First-principles data

PF3-precovered (1.8 nm⁻²), Si-terminated CoSi2(111) with adsorbed SiH3CH3 (cell cross-section 1.12 nm^2) was studied in optB88-vdW//rev-vdW-DF2 (remark: the same calculation in rev-vdW-DF2 missed its lab check on clean surfaces), where its adsorption energy (negative if bound) equals -0.42 eV and its change in adsorption energy from the clean surface (positive if weaker) equals -0.08 eV.

Within r2SCAN+rVV10//rev-vdW-DF2, adsorbed H2 on the Ni-terminated δ-phase Ni2Si(100) slab (lattice parameters b < a < c) with a preadsorbed Cl coverage of 5.7 nm⁻² (cell cross-section 1.05 nm^2) (remark: the same calculation in rev-vdW-DF2 missed its lab check on clean surfaces) is found to have an adsorption energy (negative if bound) of -0.74 eV and a change in adsorption energy from the clean surface (positive if weaker) of -0.01 eV.

Within RPBE-D3//r2SCAN+rVV10, SiMe4 adsorbed on bare hexagonal La2O3(0001) (adsorbed as the whole molecule, 0.83 per square nanometre) (remark: not checked against measurements) is found to have an adsorption energy (negative if bound) of -0.43 eV.

adsorbed SiH2I2 on Si-terminated NiSi2(111) carrying 15.6 pre-adsorbed Ni per nm² (cell cross-section 1.15 nm^2) was studied in optB88-vdW//rev-vdW-DF2 (remark: the same calculation in rev-vdW-DF2 missed its lab check on clean surfaces; an adsorbed state may be short-lived; it may split as it lands), where its adsorption energy (negative if bound) equals -2.40 eV.

TiCpCl3 adsorbed on Al-terminated Al3Ti(110) precovered with 17.1 H per nm² (cell cross-section 1.4 nm^2) was studied in RPBE//rev-vdW-DF2 (remark: the same calculation in rev-vdW-DF2 missed its lab check on clean surfaces; the layer rearranges into a higher form than its reference, and a lower one may exist; the search may have missed a lower arrangement of the layer), where its adsorption energy (negative if bound) equals 0.26 eV and its change in adsorption energy from the clean surface (positive if weaker) equals 0.36 eV.

Within RPBE-D3//r2SCAN+rVV10, ZnEt2 adsorbed on a free monolayer of MoSe2 (adsorbed as the whole molecule, 0.66 per square nanometre) (remark: not checked against measurements) is found to have an adsorption energy (negative if bound) of -0.63 eV.

Within r2SCAN+rVV10, Ti(OiPr)4 adsorbed on bare Al(111) (adsorbed as the whole molecule, 0.69 per square nanometre) (remark: this method missed its lab check) is found to have an adsorption energy (negative if bound) of -1.82 eV.

AlH(CH3)2 adsorbed on Al-terminated θ-CuAl2(001) precovered with 3.8 (Cp) per nm² (1.83 nm² cell) was studied in optB88-vdW//rev-vdW-DF2 (remark: the same calculation in rev-vdW-DF2 missed its lab check on clean surfaces; the surface itself rearranges; an adsorbed state may be short-lived; the search may have missed a lower arrangement of the layer), where its adsorption energy (negative if bound) equals -0.94 eV.